DFT results

InSbSe3, sheet, on the lattice of BiSbSe3 by PET-OMat-S+D3(BJ) (machine-learned potential) -> min. optical phonon freq. at Γ (imag. as negative) 31.01 cm-1
trigonal HfTiMo2CN3 (space group P3m1), +3.6% uniaxial strain along [1-100] by PET-OMAD-S (machine-learned potential) -> ΔE vs. the undeformed cell 15.54 meV atom⁻¹, σ_uniaxial (tensile > 0) 13.25 GPa
trigonal Y3C2I (space group P-3m1) by r2SCAN meta-GGA -> cell volume per atom 21 Å3/atom
tetragonal PbBr2 (space group P42/mnm) by GGA-PBE -> ε∞ (isotropic average) 4.867, orientationally averaged refractive index in the long-wavelength limit 2.206; vs observed: PbBr2 (Pnma): refractive index = 2.53 (white light)